First-principles data

compound & symmetry & system & functional & remark & result \\
\hline
Li2HCl & R-3m & +2% biaxial strain in the (0001) plane & WC & without LO-TO splitting & highest-frequency Γ mode without LO–TO splitting 734 1/cm \\
rhombohedral RbLi₂LaCl₆ & R3̄, No. 148 & - & r2SCAN & doubtful & hole effective mass (harmonic mean over directions) 1.847 m_e \\